Computed values

[r²SCAN] orthorhombic ZrIrGa2 (Cmcm, orthorhombic): Fermi-level DOS including spin-orbit effects = 0.38 per eV per atom
[r²SCAN] hexagonal Ti2Pt2GaAl (P-6m2, hexagonal): Fermi-level DOS including spin-orbit effects = 0.42 per eV per atom
[r²SCAN] tetragonal Hf3Pd12Bi (P4/mmm, tetragonal): Fermi-level DOS including spin-orbit effects = 0.28 per eV per atom
[r2SCAN+rVV10] InNp2Cl8 (C2/m): Fermi-level DOS including spin-orbit effects = 0.63 per eV per atom
[r²SCAN] tetragonal ZrAuGe2 (P4/nmm, tetragonal): Fermi-level DOS including spin-orbit effects = 0.40 per eV per atom
[r2SCAN+rVV10] monoclinic K2TlCeSe4 (P2/m, monoclinic): Fermi-level DOS including spin-orbit effects = 0.77 per eV per atom
[r²SCAN] tetragonal Ti5SnSi2 (I4/mcm, tetragonal): Fermi-level DOS including spin-orbit effects = 0.76 per eV per atom
[r²SCAN] tetragonal HfTiMoCo (P4mm, tetragonal): Fermi-level DOS including spin-orbit effects = 0.80 per eV per atom
[r²SCAN] CaCuSn (Imm2): Fermi-level DOS including spin-orbit effects = 0.35 per eV per atom
[r²SCAN] orthorhombic Sc5Ga2Bi2 (Cmce, orthorhombic): Fermi-level DOS including spin-orbit effects = 0.36 per eV per atom
[r²SCAN] Ag2Au3In2 (C2/m): Fermi-level DOS including spin-orbit effects = 0.29 per eV per atom
[r²SCAN] cubic PtInSb (F-43m, cubic): Fermi-level DOS including spin-orbit effects = 0.29 per eV per atom